GW (G0W0 from PBE) run on orthorhombic ordered Sn0.5Si0.5O2 [Cmmm], applied [001]–[010] shear of +4.5% finished: calculated band gap = 4.29 eV
PBEsol run on tetragonal LiBGeO4 [I-4], -1.2% biaxial strain parallel to (001) finished: lattice constant a = 4.456 Å, lattice constant c = 6.984 Å, density = 3.697 g/cm³, mean distance to the nearest neighbour = 1.585 Å, shortest distance from O to its first shell of neighbours = 1.474 Å, longest distance from O to its first shell of neighbours = 1.474 Å [observed: unstrained LiBGeO4 (I-4): a = 4.501, c = 6.898 Å]